Simulation summary

formula & symmetry & system & functional & result \\
\hline
Cu$_{7}$GaAl$_{4}$ & No. 2 & (001)-oriented surface, thickness t = 19.0 Å & r2SCAN meta-GGA & mean nearest-neighbour distance 2.539 Å; vertical distance between the film's topmost and bottommost nuclei 17.26 Å; min. internuclear distance 2.488 Å \\
TiIr$_{2}$In & No. 123 & (110)-oriented surface, thickness t = 4.2 Å & r2SCAN meta-GGA & mean nearest-neighbour distance 2.636 Å; vertical distance between the film's topmost and bottommost nuclei 2.415 Å; min. internuclear distance 2.527 Å \\
VCr$_{8}$ & No. 139 & (100)-oriented surface, thickness t = 17.0 Å & r2SCAN meta-GGA & mean nearest-neighbour distance 2.397 Å; vertical distance between the film's topmost and bottommost nuclei 15.67 Å \\
LaNiGe$_{2}$ & No. 63 & (001)-oriented surface, thickness t = 4.2 Å & r2SCAN meta-GGA & mean nearest-neighbour distance 2.536 Å; vertical distance between the film's topmost and bottommost nuclei 2.324 Å; min. internuclear distance 2.332 Å \\